DFT-r2SCAN predicts that Co1 Fe7 (space group Im-3m, cubic) has a 3d orbital population per Fe atom (occupied states) of 6.8, a centroid of the occupied Fe 3d PDOS (EF = 0) of -2.32 eV, a 3d orbital population per Co atom (occupied states) of 7.8 and a centroid of the occupied Co 3d PDOS (EF = 0) of -2.47 eV.
DFT-r2SCAN predicts that Ba2 O21 Ta6 Te2 (space group C2/m, monoclinic) has a 5p orbital population per Te atom (occupied states) of 1.9, a Te 5p-band center vs. VBM (occupied states) of -4.01 eV, a 2p orbital population per O atom (occupied states) of 5.0 and an O 2p-band center vs. VBM (occupied states) of -2.34 eV.
DFT-r2SCAN predicts that Au2 Ca2 Ga1 (space group Immm, orthorhombic) has a 5d orbital population per Au atom (occupied states) of 9.7, a centroid of the occupied Au 5d PDOS (EF = 0) of -4.97 eV, a 4s orbital population per Ga atom (occupied states) of 1.6, a centroid of the occupied Ga 4s PDOS (EF = 0) of -6.16 eV, a 4p orbital population per Ga atom (occupied states) of 3.1 and a centroid of the occupied Ga 4p PDOS (EF = 0) of -2.34 eV.
r2SCAN+rVV10 predicts that GeAs4Se7 (space group P-3m1) has a 4s orbital population per Ge atom (occupied states) of 1.8, a Ge 4s-band center vs. VBM (occupied states) of -6.91 eV, a 4p orbital population per Ge atom (occupied states) of 2.0, a 4s orbital population per As atom (occupied states) of 1.9, an As 4s-band center vs. VBM (occupied states) of -10.50 eV and a 4p orbital population per As atom (occupied states) of 2.7.
DFT-r2SCAN predicts that Sn2 Ti8 V1 (space group Immm, orthorhombic) has a 5p orbital population per Sn atom (occupied states) of 3.3 and a centroid of the occupied Sn 5p PDOS (EF = 0) of -3.11 eV.
r2SCAN+U+rVV10 predicts that Cr1 Cs1 I6 V1 (space group P312, trigonal) has a 5p orbital population per I atom (occupied states) of 5.4 and an I 5p-band center vs. VBM (occupied states) of -2.25 eV.
r2SCAN+U+rVV10 predicts that Fe2TcI8 (space group C2/m) has a 3d orbital population per Fe atom (occupied states) of 6.3, a Fe 3d-band center vs. VBM (occupied states) of -4.07 eV, a 4d orbital population per Tc atom (occupied states) of 5.5, a Tc 4d-band center vs. VBM (occupied states) of -2.98 eV, a 5p orbital population per I atom (occupied states) of 5.3 and an I 5p-band center vs. VBM (occupied states) of -1.95 eV.
DFT-r2SCAN predicts that HfPd6Bi (space group P4/mmm) has a 6p orbital population per Bi atom (occupied states) of 3.1 and a centroid of the occupied Bi 6p PDOS (EF = 0) of -4.52 eV.